Computed values

According to r2SCAN+SOC, a neutral Zr monovacancy (V(Zr)) (site 1 of 2) in Zr6GaAl in P-6m2 (supercell size: 24 atoms, reference: pure elements) has a formation energy E_f of 1.9 eV.
At the AM05 level, the (001) facet of ScNbGe in P4/nmm (22.1 Å thick layer) shows a D(E) averaged from about 0.2 eV below to about 0.2 eV above E_F of 0.895 states/eV per atom.
At the r2SCAN meta-GGA level, a neutral Br-on-Pd antisite (Br(Pd)) in K5PdO2Br in P4/mmm (calculated in a cell of 36 atoms) shows a mean outward NN displacement Δr around the defect of 0.041 Å and a greatest distance moved by any host atom of 0.053 Å.
According to r2SCAN meta-GGA, Ga2Al5GeSb8 in C2 (far pair) (remark: doubtful) has a pair interaction energy E_int (negative values indicate attraction) of -0.053 eV.
At the vdW-DF-C09 level, the (001) facet of Cs2Po5 in C2/m (5.3 Å thick layer) (remark: doubtful: it includes the strain energy of another functional's geometry) shows a surface energy σ of 0.3 J/m^2.
According to mBEEF, Zn2Se3O in Pn-3m has a D(E) averaged from about 0.4 eV below to about 0.4 eV above E_F of 0.656 states/eV per atom.
At the PBEsol+DMFT level, the (110) facet of HfTi2V2N5 in I4/mmm (4.2 Å thick layer) shows a largest screened d-shell local moment in the paramagnetic phase of 0.831 Bohr magnetons, a max. d-shell μ_inst of 1.920 Bohr magnetons and a quasi-particle mass in units of the bare band mass of 1.961.
According to TM, a Pb-for-Ag substitution (Pb(Ag)) (site 2 of 4) in Ag7Cu2 in P-3m1 (site fraction 1/28) has a D(E) averaged from about 0.4 eV below to about 0.4 eV above E_F of 0.297 states/eV per atom.
According to MACE-MPA-0 (machine-learned potential), BaAg2SiSe2Te2 in Fmm2 has a formation energy from the elements of -0.6 eV per atom.
At the r2SCAN meta-GGA level, Mg6La2Si3 in P31m shows a lattice parameter a of 8.213 Å and a unit cell dimension c of 4.355 Å.
At the HSE12+SOC level, Rb2MgClBr3 in Immm shows a calculated min. direct gap of 5.612 eV.
At the DFT (PBEsol) level, an I-for-Te substitution (I(Te)) (4-fold site) in Rh3Te8 in R-3 (site fraction 1/24) shows an energy of substitution of 0.6 eV.
At the r2SCAN+rVV10 level, a W-for-Au substitution (W(Au)) in Au3Cu in Pm-3m (site fraction 1/24) (remark: doubtful: it includes the strain energy of another functional's geometry) shows an energy of substitution of 2.4 eV.
At the r2SCAN meta-GGA level, the (100) surface of CaVAs2O8 in C2/m (8.0 Å film) shows a VBM depth below vacuum of 7.3 eV.
At the r2SCAN meta-GGA level, a neutral B interstitial in NaSr4B3N6 in Im-3m (28-atom cell) shows a greatest distance moved by any host atom of 0.808 Å.
According to r2SCAN+rVV10, a Ge-for-P substitution (Ge(P)) (site 2 of 2) in GaAl5P3Sb3 in Pmm2 (site fraction 1/6) (remark: doubtful: it includes the strain energy of another functional's geometry) has an energy of substitution of 1.8 eV.
According to HISS, the (001) surface of Ag2ZnF5 in Cmcm (10.6 Å film) has a calculated energy gap of 0.0 eV.
At the r2SCAN+SOC level, a S-for-As substitution (S(As)) in Cu2HfAs2 in P-3m1 (site fraction 1/18) shows a D(E) averaged from about 0.4 eV below to about 0.4 eV above E_F of 0.225 states/eV per atom.
According to HSE06 hybrid DFT, the (010) facet of marcasite-type OsTe2 (16.0 Å thick layer) has an electron affinity of 4.7 eV.
At the HISS level, a Si-for-C substitution (Si(C)) (next to 6 Nb) in TaNb2MoC2 in P3m1 (site fraction 1/8) shows a D(E) averaged from about 0.4 eV below to about 0.4 eV above E_F of 0.286 states/eV per atom.
According to WC, Cu2CdGeTe4 in Fmm2 has a calculated energy gap of 0.0 eV.
According to B3LYP, CaCu3Si3GeO12 in R-3 has a mean atomic volume of 9 Å³/atom.
According to r2SCAN meta-GGA, a (110) thin film of ScRu2Bi (t ≈ 9 Å, outermost Ru atoms replaced with Os) has a D(E) averaged from about 0.2 eV below to about 0.2 eV above E_F of 0.708 states/eV per atom.
According to r2SCAN meta-GGA, TiPdIn in P-62m has an elastic stiffness constant C33 of 141.4 GPa, an elastic stiffness constant C44 of 55.00 GPa, a Poisson's ratio (Hill) of 0.340, a longitudinal sound velocity v_l (polycrystalline) of 4.780 km s⁻¹, a shear sound speed (polycrystalline) of 2.357 km s⁻¹ and an elastic-constant Debye temperature T_D of 304.4 K.